Simulation summary

Sr2CaMgF8 (I4/mmm)
functional: GGA-PBE
remark: doubtful: it includes the strain energy of another functional's geometry
energy of mixing from SrCaF4 and SrMgF4 in the P4/mmm structure: 3.503 meV/atom